First-principles data

We ran DFT-r2SCAN on Al₃Cu₄PtCo₂ (P3m1) and found that its net magnetic moment is 0.33 μB per atom.

When Mg6TiSe8 (Fm-3m) is calculated with SevenNet-l3i5 (machine-learned potential), the longitudinal speed of sound in a polycrystal is 4.618 km/s, the transverse speed of sound in a polycrystal is 2.545 km/s and the elastic Debye temperature is 301.8 K.

We ran DFT-HSE06 on Pb3Zn3S2Se4 (P3m1) and found that its calculated smallest direct gap is 1.424 eV.

When Ag₂RbCsBr₆ (I-4m2) is calculated with optB88-vdW, the density of states within about 0.4 eV of the Fermi level is 0.298 states/eV per atom.

We ran DFT-r2SCAN on CuAgNiCo (Pmm2) and found that its volume is 12.7 Å³ per atom.

When SnGeO₄ (Cm) is calculated with LAK, the mean electron effective mass is 0.24 electron masses.

We ran DFT-PBEsol on Bi₂AlGa (Pmm2) ((001) in-plane biaxial strain of -1.5%) (remark: doubtful) and found that its energy relative to the unstrained cell is 2.870 meV/atom.

When SrHOBr (P63mc) (on the lattice of SrHOCl) is calculated with mBEEF, the mean electron effective mass is 0.39 electron masses.